DFT results

the reaction Al(C2H5)2(MeCp)* → Al(C2H5)(MeCp)* + C2H5* on Al/Sc-terminated Al3Sc(111) was studied in rev-vdW-DF2, where its dTS(Al-C), breaking bond equals 2.46 Å, its magnitude of the imaginary vibrational wavenumber at the saddle point, slab kept rigid equals 80 cm^-1 and its ZPE correction to the forward barrier equals -0.01 eV.

Interstitial Ru (Ru_{i}) in monoclinic hafnium oxide (charge +1, spin 1/2, about Ci symmetry, nucleus: O with 4 Hf at 2.13 to 2.28 Å, 3.37 Å from the atom with the most spin, mean of 2 alike) was studied in HSE06, where its isotropic ¹⁷O HFCC equals -1.39 MHz, its anisotropic ¹⁷O hyperfine coupling constant b (A∥ = a + 2b) equals -0.66 MHz, its quadrupolar coupling constant χ of oxygen-17 equals -0.67 MHz, its quadrupolar asymmetry parameter ηQ equals 0.47, its site spin magnetisation (Voronoi-cell integration) equals 0.004 electrons and its p-projected spin magnetization within the atom's PAW sphere equals 0.002 electrons.

Within HSE06//r2SCAN+rVV10, the removal of one surface atom as GeCl(g) on Si0.5Ge0.5(100)-(2×1), with one Cl on each dimer atom (1.23 nm² cell) (remark: not checked against measurements; an upper bound; one random arrangement of the alloy) is found to have an E_rem, lowest value among the sites found, any ligands sourced from the surface of 4.82 eV.

The reaction In(CH3)3(g) + H* → In(CH3)2* + CH4(g) (exchange with a surface group; the molecule's C atom bonds to the surface group's H atom, and the rest of the molecule stays on the surface) at a surface Ga atom on H-covered GaN(0001) surface (H on 3 of every 4 surface atoms, 1.05 nm² slab cell) was studied in rev-vdW-DF2//r2SCAN+rVV10 (remark: not checked against measurements; other bonds change too; the product isn't quite the equation's), where its energy change on going from the separated reactants to the separated products equals -0.13 eV, its reaction energy excluding product desorption (separated reactants to adsorbed products) equals -0.26 eV and its desorption energy of the gas-phase product equals 0.13 eV.

Within r2SCAN, an extra Y atom in amorphous Ti37Al27C36 (relaxed from the largest voids, mean over sites) (remark: this method missed its lab check; a learned potential made the glass; some hops don't start from their lowest state; single hops understate the barrier to diffusion) is found to have a single-hop diffusion barrier, easiest hop of 1.81 eV and a solution energy at the transition state of the lowest-barrier hop (bulk Y reference) of 1.67 eV.

A freestanding (10-10) thin film (t = 1.12 nm) of molybdenum phosphide in P-6m2 (P-terminated upper face, dissimilar lower face, 8 atomic layers) was studied in r2SCAN, where its optimized spacing between layers 1 and 2, counted from the top surface equals 1.039 Å, its optimized spacing between layers 2 and 3, counted from the top surface equals 1.817 Å and its optimized spacing between layers 3 and 4, counted from the top surface equals 0.914 Å.

Within r2SCAN, interstitial H (H_{i}) in cubic diamond (carbon) (minimum-energy configuration at every charge state) is found to have a defect relaxation volume for q = 0 of 5.0 Å^3, a dE_f/dε for biaxial strain in the (001) plane, tension positive, q = 0 of -251 meV/%, a lowest slope of formation energy vs. tensile strain among defect orientations, uniaxial stress along [110], charge 0 of -231 meV/% and a highest slope of formation energy vs. tensile strain among defect orientations, uniaxial stress along [110], charge 0 of -16 meV/%.

Within HSE06, interstitial B (B_{i}) in diamond cubic silicon (charge 0, spin 1/2, about Cs symmetry, nucleus: Si with 4 Si at 2.32 to 2.35 Å, 6.67 Å from the atom with the most spin) (remark: this charge is never the stable one; the isotropic part lacks core polarization) is found to have a ²⁹Si Fermi contact term of -16.9 MHz and a b(²⁹Si) (A∥ = a + 2b) of -1.90 MHz.

the Σ7 (321)[-111] symmetric tilt grain boundary in fcc Au (loaded normal to the GB at 0 K, lateral dimensions fixed, 44-site bicrystal, minimum width 5.1 Å, GB spacing 12 Å, 450 eV cutoff, strain relative to the clean bicrystal length, tension positive) was studied in RPBE (remark: not fully relaxed), where its σn at ε = 14.25% equals 5.0 GPa and its σn at ε = 15% equals 5.0 GPa.

Within r2SCAN with semicore states, an In atom (bonded to 6 O at 2.07 to 2.34 Å) (the higher in coupling of 2 such) in amorphous In2O3 (quenched structure 1, no defects) (remark: such values missed their lab check, which had only other elements; a learned potential made the glass) is found to have a C_Q(¹¹⁵In) of 266 MHz.

Brittle cleavage along a (111) sheet of Sb solutes occupying Cu lattice sites in copper in Fm-3m (4.52 Sb atoms/nm² (1 per 4 primitive surface cells), charge-neutral supercell, cleaved between atomic layers 2.06 Å apart) was studied in r2SCAN (remark: not checked against measurements), where its relaxed work of separation W_sep (both surfaces combined) equals 1.627 J m⁻².

Within r2SCAN+rVV10, H2O adsorbed on hydroxylated wurtzite ZnO(0001), with 5.6 bridging OH per nm² (coverage 0.92 per nm², intact) (remark: the slab has an unscreened polarization field; a bond of the surface opens) is found to have a deformation energy of the surface of 0.77 eV, an adsorbate deformation energy of 0.10 eV, an adsorbate-slab interaction energy, excluding deformation energies of -2.03 eV, a change in nonlocal dispersion energy on adsorption of -0.09 eV, a ΔZPE of adsorption of 0.12 eV and a highest normal-mode wavenumber of the adsorbate in the harmonic approximation of 3131 cm^-1.

Within ωB97M-V without VV10//ωB97X-D3(BJ), gaseous SiH3(nPr) (name: propylsilane) (remark: not checked against measurements) is found to have a static electronic polarizability (αxx + αyy + αzz)/3 of 10.2 Å^3.

Within r2SCAN+rVV10, HfCl4 adsorbed on a full inhibitor layer of acetylacetone (enol) (bound by Hacac → C5H7O2* + ½ H2; 2.7 per nm²) on W(110) (clean surface) (lateral cell area: 1.48 nm²) is found to have a nearest-neighbour distance from the molecule's Hf to inhibitor H of 2.77 Å, a precursor Hf height above the top non-hydrogen atom of the undisturbed layer of 3.1 Å and a Bader net charge of the adsorbate of -0.01 e.

Within r2SCAN, monoclinic (P21/c) ZrO2 with Al on 6.25% of the cation sites and compensating vacancies on 1.56% of the O sites, with the dopants filling adjacent cation planes in turn, normal to the polar phase's b axis (stress-free, Zr30Al2O63 cell) (remark: not checked against measurements) is found to have an average ion-clamped dielectric constant ε∞ of 4.72.

an isolated He⁰–Ti⁰ atom pair (different orbitals for different spins, lowest state found) was studied in scalar-relativistic r2SCAN, where its ⟨S²⟩ at 0.6 Å equals 2.01, its ⟨S²⟩ at 0.7 Å equals 2.01, its ⟨S²⟩ at 0.8 Å equals 2.01, its ⟨S²⟩ at 0.9 Å equals 2.01, its ⟨S²⟩ at 1 Å equals 2.01 and its ⟨S²⟩ at 1.1 Å equals 6.00.